Simulation summary

Compound  Symmetry  Case  Method  Remark  Result
amorphous InGaZnO4  -  In atom (bonded to 5 O; 3.02 Å from the defect) at an O vacancy holding one H (charge -1; as H on metal; the missing O was bonded to 3 In; nearest metals In at 1.7 Å, In at 1.8 Å, In at 2.2 Å, Zn at 3.1 Å and In at 3.2 Å)  HSE06 on r2SCAN geometries  such values missed their lab check, which had only other elements; a learned potential made the glass; it may ionize in a larger cell; metals trap two of the electrons, and in HSE06 such forms are almost never as stable as charge +1  ¹¹⁵In nuclear quadrupole coupling constant (C_Q) 330 MHz
amorphous Hf2Si2O5N2 network  -  reaction Hf-O + NH3 → Hf-NH2 + H-O of one molecule with one Hf-O bond, single site chosen for a low-energy product: bond length 1.96 Å, Hf under attack with 6 O neighbors, departing O with 2 Hf neighbors and a bond angle of 147°  transition-state theory on r2SCAN+rVV10  not checked against measurements; a learned potential made the glass; other bonds change too; includes the molecule's move from another atom, where it may react more easily; the attacked bond doesn't fully break; no tunnelling or back reaction  log10(A/s⁻¹) at 25 °C (ZPE term included in A) 14.8; log10(A/s⁻¹) at 400 °C (ZPE term included in A) 13.6; log10(A/s⁻¹) at 900 °C (ZPE term included in A) 13.2
OSG (SiCOH) with one methyl group per Si atom (modeled as Si22C22O33H66)  -  reaction Si-O + CH3OH → Si-OCH3 + H-O of one molecule with one Si-O bond, a single typical 1.62 Å bond between the attacked Si (bound to 3 O, 1 C) and the leaving O (bound to 2 Si, bond angle 132°)  rev-vdW-DF2 on r2SCAN+rVV10 geometries  barely checked against measurements; the glass is a bond-switching model; probably about 0.2 eV too low, to judge by coupled cluster on molecules  transition state energy E_TS (referenced to the free gas and pristine glass) 1.46 eV; activation energy relative to the molecule's lowest-energy state next to the bond 1.97 eV
HfSiO4  I41/amd  P on Si's site next to Ti on Hf's site, charge -1, spin 1, about Cs symmetry, nucleus: O with 1 Si at 1.61 Å, 1 Hf at 2.13 Å and 1 Ti at 2.22 Å, 2.22 Å from the atom with the most spin  r2SCAN on HSE06 geometries  -  ¹⁷O NQCC -2.84 MHz; local spin population from Voronoi analysis 0.030 electrons
gas-phase reaction [Ca(Me-amd)2]2 → 2 Ca(Me-amd)2  -  Me-amd: N,N'-dimethylacetamidinato  a collision-limit estimate on r2SCAN-D4//PBE0-D3(BJ)  not checked against measurements  upper limit of log10 k∞ (k∞ in s⁻¹) at 200 °C -0.5; upper limit of log10 k∞ (k∞ in s⁻¹) at 300 °C 2.9; upper limit of log10 k∞ (k∞ in s⁻¹) at 400 °C 5.3
gas-phase abstraction Ti(N(CH3)2)2Cl2 + SiH3 → Ti(N(CH3)2)2Cl + SiH3Cl  -  -  transition-state theory with Eckart tunneling on ωB97M-V//ωB97X-D3(BJ)  not checked against measurements; overstated, as the saddle lies below the reactants  base-10 logarithm of the high-pressure-limit probability of reaction per collision at 100 °C -5.6; base-10 logarithm of the high-pressure-limit probability of reaction per collision at 200 °C -5.6; base-10 logarithm of the high-pressure-limit probability of reaction per collision at 300 °C -5.5; base-10 logarithm of the high-pressure-limit probability of reaction per collision at 400 °C -5.5
In4AsP3  P-43m, #215  point defect Li_i, atomically ordered alloy, each species in equilibrium with its pure elemental phase  DFT-HSE06  a lower state may be missing; not checked against measurements  formation energy (E_F = E_g/2) -0.95 eV; equilibrium charge state for a mid-gap Fermi level 1 e; formation energy at the VBM for charge state +1 -1.52 eV
bare Ni(111) substrate  -  ordered monolayer of the amine C12H27N (R-NH2 → RNH2*, R = dodecyl), 3.85 molecules/nm², 1 per cell  optB88-vdW on rev-vdW-DF2 geometries  not checked against measurements; noisy by about 0.05 eV  work function of the surface without the monolayer 5.39 eV
shorted PbZr0.5Ti0.5O3-based FeCAP (P4mm phase, (001) orientation) with Ag(001) electrodes  -  16 cation planes thick, ending in (Zr,Ti)O2 below and PbO above, ordered alloy, fcc Ag strained to fit the film, single domain, polarized away from the top interface  HSE06 band edges on the r2SCAN+rVV10 line-up  this method missed its lab check; an interface reacted  electron Schottky barrier height with polarization pointing away from the interface 1.79 eV; Schottky barrier for electrons Φ_Bn (P toward the contact) 0.59 eV; Schottky barrier for holes Φ_Bp (P away from the contact) 1.76 eV; hole Schottky barrier height with polarization pointing toward the interface 2.95 eV
CoCl adsorbed on Al/Co-terminated CoAl(110) precovered with 6.6 H per nm²  -  0.91 nm² cell  r2SCAN+rVV10//rev-vdW-DF2  the same calculation in rev-vdW-DF2 missed its lab check on clean surfaces; the energy of spin polarization is rev-vdW-DF2's; the program warned about an electronic state; the slab's lower magnetic state isn't used  ΔE_ads relative to the clean surface (positive = weaker adsorption) 0.12 eV
near-interface oxygen vacancy in a-Y2O3/a-SiO2  -  4-coordinated site (all Y) in amorphous Y2O3, 2.7 Å away from interface 1  DFT-HSE06  one site in one model  total spin magnetisation in charge state 0 0.00 μ_B; d_min(Y–Y) across the vacancy, q = 0 3.66 Å
rhombohedral LAO  -  point defect Cr_Al, net spin moment: 1 μB for charge +2, 2 μB for charge +1  DFT-r2SCAN  such values missed their lab check  lattice relaxation energy in charge state +2, starting from the relaxed structure of charge state +1 0.65 eV; electron–phonon coupling strength (Huang–Rhys factor) in charge state +2, from the geometry of charge state +1 13; 1D effective phonon energy ħΩ, charge +2, +2/+1 CCD 38 meV; lattice relaxation energy in charge state +1, starting from the relaxed structure of charge state +2 0.76 eV; electron–phonon coupling strength (Huang–Rhys factor) in charge state +1, from the geometry of charge state +2 15; 1D effective phonon energy ħΩ, charge +1, +2/+1 CCD 41 meV
titanium disilicide (TiSi2)  Fddd, #70  freestanding 0.87-nm-thick (111)-oriented thin film, a the shortest and c the longest lattice parameter, 14-atomic-layer film, Si-terminated top and bottom by a cut 0.28 Å above the next Si layer, O coverage of 4.4 atoms/nm² as an ordered layer on the top face, temperature 300 K, transport direction [10-1]  DFT-r2SCAN  not checked against measurements; partly reconstructed from the ideal cut  ballistic conductance per unit width 3.96 G₀/nm; area-normalized ballistic conductance 0.354 ×10¹⁵ S/m²; ballistic conductance per area normalized to the bulk value 0.607; bulk-normalized conductivity (CRTA, same τ as bulk) 0.284
amorphous In-Ga-Zn oxide (In:Ga:Zn = 3:2:1)  -  Ga atom (bonded to 5 O; 3.79 Å from the defect) at an O vacancy holding two H (charge 0; as two H on metals; the missing O was bonded to 2 In and 2 Ga; nearest metals Ga at 1.6 Å, Ga at 1.9 Å, In at 2.9 Å, In at 3.4 Å and In at 3.5 Å)  DFT-r2SCAN  such values missed their lab check; a learned potential made the glass; includes a lasting rearrangement of the glass  ⁷¹Ga NMR quadrupolar coupling parameter C_Q -17.9 MHz; quadrupolar asymmetry parameter η_Q 0.52
rutile stannic oxide  -  point defect P_O, charge state +3, off-site P (interstitial–vacancy-like), free-carrier scattering neglected, defect concentration 1×10²⁰ cm⁻³  PBEsol (partly with r2SCAN force constants) + T-matrix and Boltzmann transport  the same calculation in r2SCAN missed its lab check on dopants that give free carriers; the defect's scattering is probably a little low  in-plane (⊥ c) lattice thermal conductivity at 300 K 14.8 W/mK; lattice contribution to the thermal conductivity in the c direction at 300 K 21.2 W/mK
GaEt3 adsorbed on fluorinated β-Ga2O3(010), with 2.9 terminal F and 8.7 bridging F per nm²  -  molecularly adsorbed at 0.73 per nm²  r2SCAN+rVV10  not checked against measurements; the surface is metastable, as it has a lower form; at best metastable, as a reacted form is lower in r2SCAN+rVV10  binding energy to the surface (negative if bound) -1.39 eV
ZrN(100) surface carrying 4.8 adsorbed iodine atoms per nm², with no adsorbates beforehand  -  A = 0.84 nm² per surface cell  r2SCAN+rVV10  -  work function (WF) 5.33 eV; work function change upon surface modification 3.04 eV
ditantalum nitride (Ta2N)  P-31m, #162  Be impurity, Δμ_i ≤ 0 and vacancy E_f ≥ 0 as the only bounds on the rich limits, no limits from other compounds  DFT-r2SCAN  not checked against measurements  activation energy for interstitial diffusion at equilibrium under Ta-rich conditions, referenced to the most stable site 3.84 eV; activation energy for interstitial diffusion at equilibrium under N-rich conditions, referenced to the most stable site 3.87 eV
an O vacancy near the interface of SiO2 on Si0.75Ge0.25(110) strained to Si  -  0.1 Å into the Si0.75Ge0.25 from interface 1, total charge 0, reaction: Si-Si + H2 → Si-H + H-Si  DFT-r2SCAN  one path at one site in one model; only H's modes are counted; not checked against measurements  ZPE(TS) − ZPE(initial state), H isotope 0.030 eV; change in forward barrier height due to zero-point energy, deuterated 0.022 eV; change in reverse barrier height due to zero-point energy, H case -0.069 eV; ZPE correction to the reverse activation energy (D) -0.049 eV; reaction ZPE change, products minus reactants, with ¹H 0.099 eV; reaction-energy shift from zero-point motion for ²H 0.070 eV
C_O + H near the interface of amorphous Al2O3 on amorphous In3GaZn2O8  -  in the amorphous Al2O3, 0.3 Å away from interface 1  DFT-r2SCAN  one site in one model; shallow levels aren't counted; the passivant doesn't stay bonded at the defect; includes a wider rearrangement of the stack  stable charge q between the valence and conduction band edges of a-In3GaZn2O8 7 e
reaction Ti(N(CH3)2)2Cl2* → Ti(N(CH3)2)2Cl* + Cl* on Al-terminated Al3Ti(110) precovered with 17.1 Al per nm²  -  lateral cell area: 1.4 nm²  rev-vdW-DF2  -  Ti–Cl distance in the transition state, breaking bond 3.23 Å; ν_imag of the transition state (magnitude, slab frozen) 61 1/cm; Q_ads^TS (Bader, net) -0.54 e; ZPE correction to E_a,fwd -0.02 eV
the gas-phase protolysis InCl3 + CH3SH → In(CH3S)Cl2 + HCl  -  -  ωB97X-D3(BJ)  -  entropy of activation at 298 K with respect to the free reactants (singlet channel, 1 bar standard state) -157.4 J/(mol K); ZPE contribution to ΔH‡ relative to the separated reactants on the singlet surface -3.0 kJ mol⁻¹
H_i defect in amorphous In-Hf-Zn oxide, cation ratio In:Hf:Zn = 3:1:2  -  charge state q = -1, hydroxyl with r(O–Zn) = 2.05, 2.09 Å, r(O–Hf) = 2.29 Å and r(H···O) = 1.72 Å to the next O  DFT-r2SCAN  a learned potential made the glass; this method's wavenumbers just missed their lab check  ν_O-H (harmonic) 3396 1/cm; oxygen–hydrogen bond length 0.982 Å; Bader net charge on hydrogen 0.59 e
amorphous Ga-Zn oxide (Ga:Zn = 2:1)  -  O atom (bonded to 2 Ga and 1 Zn; 3.21 Å from the defect) at an O vacancy (charge 0; the missing O was bonded to 2 Ga and 1 Zn; nearest metals Ga at 1.4 Å, Ga at 1.6 Å, Zn at 2.4 Å, Ga at 3.1 Å and Ga at 3.3 Å)  HSE06 on r2SCAN geometries  such values missed their lab check; a learned potential made the glass  nuclear quadrupole coupling constant C_Q of ¹⁷O 4.26 MHz
2H-phase MoS2 (P63/mmc) with 1.56% P-for-S substitution (dopant concentration 5.8×10²⁰ cm⁻³)  -  neutral dopants periodically arranged in the layered bulk, cell fixed to the undoped r2SCAN+rVV10 one, spin-orbit interaction omitted  TASK on r2SCAN+rVV10 geometries  the same calculation in HSE06 missed its lab check; the band edge that is followed isn't the host's outermost in this method  calculated change in E_g with doping (host-like valence edge to host-like conduction edge) -0.062 eV
In0.5Ga0.5As(110) (clean surface)  -  surface As atom (bonded to 2 Ga and In, and to Si of the adsorbate; 0.5 Å below the adsorbate-free surface's top heavy atom) beside reacted SiCl4 (split into Cl3Si (on As) and Cl (on Ga)), surface coverage 0.69 nm⁻²  HSE06 ΔSCF on r2SCAN+rVV10 geometries  its lab check passed, but had no case like this; the alloy is an ordered stand-in; other products may be lower  As 3d5/2 CLS relative to the substrate component 0.68 eV
N2 adsorbed on Al-terminated D023-ZrAl3(110)  -  -  detailed balance with unit sticking on optB88-vdW//rev-vdW-DF2  the same calculation in rev-vdW-DF2 missed its lab check on binding energies  log10 of the desorption rate constant in s⁻¹ at 200 °C 8.5; log10 of the desorption rate constant in s⁻¹ at 300 °C 10.0; log10 of the desorption rate constant in s⁻¹ at 400 °C 10.9
amorphous In-Ga oxide (In:Ga = 2:1)  -  Ga atom (neighbours O at 1.82, 1.82, 1.85 and 1.95 Å; nearest metal In at 3.04 Å; 3.04 Å from the defect) at interstitial H (charge +1; as a hydroxyl; nearest metals In at 2.5 Å, In at 2.5 Å, In at 2.6 Å, In at 2.9 Å and Ga at 3.0 Å)  DFT-r2SCAN  such values missed their lab check; a learned potential made the glass  ⁷¹Ga NMR quadrupolar coupling parameter C_Q -25.6 MHz; quadrupolar asymmetry parameter η_Q 0.72
amorphous SiO2 with a surface F coverage of 4.1 nm⁻²  -  etch step (*O)SiF3 + HF(g) + H2O(g) → *OH + H2O(g) + SiF4(g) (HF breaking the last Si-O back bond, with H2O as the proton's relay; once the site has reacted with 2 HF), at the Si atom initially coordinated to three F at 1.56, 1.57 and 1.57 Å and one O at 1.60 Å, breaking the 1.60 Å bond, 1.45 nm² supercell  HSE06-D3(BJ)//r2SCAN+rVV10  r2SCAN+rVV10 missed its lab check on barriers; a higher saddle may lie on the way; one patch of a glass that a learned potential made; one site of one small amorphous model; the saddle covers only part of the step; the saddle may be that of another motion; the surface is metastable, as it has a lower form  barrier height ΔE‡ above the adsorbed pre-reaction complex 0.93 eV; ΔE‡ measured from the separated reactants -0.16 eV; reverse activation energy relative to the adsorbed products 0.64 eV; overall activation energy (maximum energy rise from any state to any later state, desorption included) 1.14 eV
HZO (HfZrO4)  Pc, #7  F_O-F_O, polar orthorhombic phase, Hf and Zr in alternate (001) planes, charge -1, spin 1/2, on the O site with 1 Hf and 2 Zr at a mean 2.11 Å and the O site with 1 Hf and 2 Zr at a mean 2.11 Å, about C1 symmetry, nucleus: Zr with 5 O at 2.17 to 2.80 Å and 2 F at 2.20 to 2.32 Å, with the most spin  DFT-HSE06  hardly checked against measurements for such a metal; this charge is never the stable one; much of the isotropic part may be the PAW potential's error; the isotropic part is numerically unsure by about 3 MHz; the orbital term is left out, and may be large; the isotropic part lacks core polarization  ⁹¹Zr principal hyperfine coupling constant of smallest magnitude 13.9 MHz; intermediate-magnitude principal value of the ⁹¹Zr hyperfine tensor -21.3 MHz; ⁹¹Zr principal hyperfine coupling constant of largest magnitude 22.9 MHz
tantalum trialuminide (TaAl3)  I4/mmm, #139  D0₂₂-type, tensile strain along [101] with all other stress components relaxed  DFT-r2SCAN  -  volume change at 1% tensile strain 0.7 %; volume change at 2.5% tensile strain 1.6 %; volume change at 5% tensile strain 3.3 %; volume change at 7.5% tensile strain 4.9 %; volume change at 10% tensile strain 6.5 %; volume change at 12.5% tensile strain 7.9 %
bare Mo(110)  -  gain peak (mostly the Si-H stretch of SiH bonded to three Mo) in the infrared difference spectrum (after less before, reacting groups only, field normal to the surface, 20 cm-1 line width) of the step Si2H6 → SiH3* + SiH3*, 1.1 nm² cell  r2SCAN+rVV10  such values missed their lab check in r2SCAN+rVV10; the product may have lower forms  band position (harmonic approximation) 2194 1/cm